Simulation summary

1. cubic Al₃BAs₄ [P-43m, cubic]: MACE-MPA-0 (machine-learned potential) E_f -0.24 eV per atom
2. Nb₂CSn MAX phase [P6₃/mmc, hexagonal], P substituting for C (P_C), 1 in 8: DFT (r2SCAN) lattice constant a 3.315 angstrom, c 13.71 angstrom, mean distance between the dopant and its 6 nearest neighbours 2.374 angstrom, ΔV_atom/V_atom 2.503 %
3. rhombohedral LiGdSe₂ [R-3m, rhombohedral]: HSE06+D3(BJ) theoretical widest DOS gap near the Fermi level E_F 1.802 eV, theoretical E_LUMO − E_HOMO 1.802 eV, largest atomic spin magnetic moment 7.003 Bohr magnetons
4. orthorhombic Sn₃ZnO₄ [Amm2, orthorhombic], 2D form, 2 layers: PBE+D3 (remark: doubtful) electron affinity 3.29 eV
5. tetragonal Hg₃SeTe₂ [I-4m2, tetragonal], S substituting for Se (S_Se), 1 in 5: DFT (r2SCAN) substitution energy E_sub 0.18 eV
6. periclase (MgO), N substituting for O (N_O), 1 in 16: PBEsol+D3(BJ) total spin moment per cell 1 Bohr magnetons, largest atomic spin magnetic moment 0.563 Bohr magnetons
7. SrCl₂, (010)-cut slab, about 13 Å thick, with F for the outermost Cl: hybrid DFT (HSE06) valence band maximum below the vacuum level 7.50 eV
8. (010) orthorhombic CoNiB surface [Ima2, orthorhombic], 9.8 Å film: DFT-PBEsol nearest-neighbor distance averaged over all atoms 2.014 angstrom, film thickness (nucleus to nucleus) 8.855 angstrom, minimum interatomic distance 1.904 angstrom
9. SiGe [Cm], neutral Ge vacancy (site 1 of 6), 36-atom cell, Ge-rich: WC (remark: doubtful: it includes the strain energy of another functional's geometry) formation enthalpy 2.73 eV
10. (010) orthorhombic PbHfS₃ surface [Pnma, orthorhombic], 7.6 Å film: DFT-PBEsol electron affinity 4.49 eV
11. monoclinic WSeTe [Cm, monoclinic], Nb substituting for W (Nb_W) (next to 1 Se and 5 Te), 1 in 8: DFT (LDA) (remark: doubtful: it includes the strain energy of another functional's geometry) substitution energy E_sub -1.02 eV
12. rhombohedral LaScYSbO₆ [R3, rhombohedral]: DFT-PBE (remark: doubtful) average electron effective mass 2.10 m0